Calculated properties

rock salt GaN with Mg on 4.17% of the cation sites and Hf on 4.17% of the cation sites, stress-free, one quasi-random Ga44Mg2Hf2N48 cell; r2SCAN+rVV10 (remark: not checked against measurements); lattice constant a 4.234 Å
pair of neutral Sc and In atoms in vacuum, energies in the center-of-mass system, classical scattering by the repulsive branch of the lowest state identified; scalar-relativistic LDA (remark: not checked against measurements); momentum-transfer cross section (at 100 eV) 4.45 Å²; momentum-transfer cross section (at 300 eV) 2.64 Å²; momentum-transfer cross section (at 1000 eV) 1.40 Å²; momentum-transfer cross section (at 3000 eV) 0.711 Å²